We ran PET-OMat-S (machine-learned potential) on the neutral N vacancy in cubic indium mononitride (32-atom cell, N-rich) and found that its E$_f$ is 0.9 eV.
We ran DFT-PBEsol on the neutral Sc vacancy (site 1 of 3) in BiSc$_3$O$_6$ [R3, rhombohedral] (40-atom cell, from the pure elements) (remark: doubtful) and found that its E$_f$ is 10.6 eV.
We ran MACE-MPA-0+D3(BJ) (machine-learned potential) on a neutral O interstitial defect in chalcopyrite zinc germanium diarsenide (32-atom cell, from the pure elements) and found that its E$_f$ is -1.1 eV.
When the neutral Al vacancy (next to 6 Al and 6 Nb) in AlWNbC [P$\bar{6}$m2, hexagonal] (32-atom cell, from the pure elements) is calculated with DFT-r2SCAN (remark: doubtful), the E$_f$ is 3.1 eV.
When the neutral Ge vacancy (site 6 of 6) in SnGe$_6$C [P3m1, trigonal] (32-atom cell, from the pure elements) is calculated with MACE-MPA-0 (machine-learned potential), the E$_f$ is 1.4 eV.
We ran DFT-PBEsol on a neutral Mo-on-S antisite (next to 2 Mo and 1 W) in a sheet of MoW$_2$S$_6$ (27-atom cell, from the pure elements) and found that its E$_f$ is 5.8 eV.
We ran DFT-PBE on the neutral O vacancy (site 2 of 4) in K$_6$Si$_2$O$_7$ [P2$_1$/c, monoclinic] (30-atom cell, from the pure elements) and found that its E$_f$ is 5.6 eV.
We ran WC on the neutral F vacancy (site 3 of 4) in AgNa$_5$F$_6$ [P2/m, monoclinic] (24-atom cell, from the pure elements) (remark: doubtful: it includes the strain energy of another functional's geometry) and found that its E$_f$ is 6.2 eV.
We ran MACE-MPA-0+D3(BJ) (machine-learned potential) on a neutral Si-on-Sn antisite (4-fold site) in Sn2GeSiO8 [I-4] (24-atom cell, from the pure elements) and found that its E$_f$ is -0.8 eV.
We ran r2SCAN+rVV10 on the neutral Mo vacancy in MoWSe$_4$ [P$\bar{6}$m2, hexagonal] (under -1.2% of biaxial strain in the (0001) plane, 24-atom cell, from the pure elements) (remark: doubtful: it includes the strain energy of another functional's geometry) and found that its E$_f$ is 5.5 eV.
When the neutral Cu vacancy (site 1 of 2) in enargite-type copper(I) tetrathiophosphate (32-atom cell, from the pure elements) is calculated with DFT-PBE, the E$_f$ is 0.4 eV.
When a neutral vacant germanium site in GeMgO₆Ti₂ [R3, rhombohedral] (40-atom cell, from the pure elements) is calculated with DFT (LDA) (remark: doubtful: it includes the strain energy of another functional's geometry), the E$_f$ is -0.2 eV.
We ran AM05 on the neutral Sn vacancy in SnSi$_3$ [R3m, rhombohedral] (28-atom cell, Si-rich) and found that its E$_f$ is 2.9 eV.
When a neutral S-on-Se antisite in Pb$_2$SSe [R$\bar{3}$m, rhombohedral] (28-atom cell, from the pure elements) is calculated with PET-OMat-S (machine-learned potential), the E$_f$ is 0.0 eV.
When a neutral Sn vacancy in PbSnSTe [R3m] (28-atom cell, from the pure elements) is calculated with r2SCAN+rVV10 (remark: doubtful: it includes the strain energy of another functional's geometry), the E$_f$ is 1.5 eV.
When a neutral Nb-on-Mo antisite in MoNbS2Se2 [P3m1] (24-atom cell, from the pure elements) is calculated with PBEsol+D3(BJ)-ATM+SOC (remark: doubtful: it includes the strain energy of another functional's geometry), the E$_f$ is -0.6 eV.
When a neutral Mg vacancy in MgO [Fm-3m] (54-atom cell, O-rich) is calculated with DFT (LDA), the E$_f$ is 2.7 eV.
When a neutral Cu interstitial defect in trigonal elemental selenium (27-atom cell, from the pure elements) is calculated with PBE+D4 (remark: doubtful: it includes the strain energy of another functional's geometry), the E$_f$ is 1.3 eV.
We ran DFT-r2SCAN on a neutral Zr vacancy (site 2 of 2) in HfZr2TiSi8 [Cm] (36-atom cell, from the pure elements) and found that its E$_f$ is 3.5 eV.
We ran rSCAN on the neutral As vacancy (site 2 of 3) in Ga$_3$In$_3$PAs$_5$ [Pmm2, orthorhombic] (24-atom cell, from the pure elements) (remark: doubtful: it includes the strain energy of another functional's geometry) and found that its E$_f$ is 3.0 eV.
We ran DFT-PBE on a neutral Si-on-Ge antisite in Sn2GeSi [R3m] (28-atom cell, from the pure elements) and found that its E$_f$ is 0.2 eV.
We ran PET-OMat-S (machine-learned potential) on the neutral Ba vacancy (site 1 of 2) in Ti$_3$SrBa$_2$O$_9$ [Amm2, orthorhombic] (30-atom cell, from the pure elements) and found that its E$_f$ is 8.4 eV.
We ran PET-MAD-S 1.6 (machine-learned potential) on a neutral vacant tellurium site (next to 3 Nb) in NbTe₄W [P6̄m2, hexagonal] (24-atom cell, from the pure elements) (remark: doubtful: it includes the strain energy of another functional's geometry) and found that its E$_f$ is 2.2 eV.
We ran DFT-PBEsol on a neutral O interstitial defect in Al$_5$GaN$_6$ [Cm, monoclinic] (36-atom cell, from the pure elements) (remark: doubtful: it includes the strain energy of another functional's geometry) and found that its E$_f$ is 1.2 eV.